Computed values

* Ni3Cu3Ga2 [Pmmm]: r2SCAN meta-GGA C44 102 GPa, C55 108 GPa, C66 103 GPa
* Sc₂VCo₃ [P6₃/mmc]: r2SCAN meta-GGA unscreened free-electron (Drude) plasma energy 2.61 eV, minimum unscreened plasma energy over polarizations 2.40 eV, position of the lowest plasmon resonance 10.38 eV, fraction of incident sunlight absorbed by an opaque specimen 40 %, visible transmittance T_vis at a film thickness of 10 nm 16 %, hyperbolic bandwidth 0.00 eV
* CaMg₂Au₈ [C2/m]: r2SCAN meta-GGA real part of the relative permittivity at 633 nm -17, imaginary relative permittivity (2nk) at 633 nm 15
* ZnV₃O₈ [P2₁/m]: r²SCAN+U shifted to the HSE06 gap calculated absorption edge offset above Eg 0.01 eV, direct absorption onset at α = 10 μm⁻¹ 2.86 eV, α at 589 nm (direct transitions only) 0.00 per μm, limiting efficiency of a 0.5-micrometre-thick solar cell based on the direct absorption spectrum 19.5 %